gas-phase dissociative ionization e⁻ + NiF(dmamp) → Ni(dmamp)⁺ + F + 2 e⁻, dmamp: 1-dimethylamino-2-methyl-2-propoxo
functional: ωB97M-V//ωB97X-D3(BJ)
remark: not checked against measurements
thermochemical reaction threshold ΔE(0 K): 11.66 eV

aqueous-phase Si–Cl bond cleavage by H2O in a SiH(SiH3)2–Cl cluster representing silicon after halogen etching, +3 explicit H2O, pure H2O, associative
functional: ωB97M-V/C-PCM//B3LYP-D4
remark: this method missed its lab check
G_rel of the reactant complex (RC) at 25 °C, with the infinitely separated reactants set to zero: 23.0 kJ/mol
ΔG of the adduct intermediate with respect to the separate reactants at 25 °C: 16.0 kJ/mol
ΔG_TS2 (Si-Cl breaking + H transfer, T = 25 °C, relative to the free reactants): 23.8 kJ/mol
relative free energy of the product complex (PC) at 25 °C, with the sum of the isolated reactants set to zero: 14.8 kJ/mol